{"compound": "alpha-cristobalite SiO2", "space_group": "P41212", "method": "PET-OMat-S (machine-learned potential)", "energy relative to the P1 structure [meV/atom]": -38.36}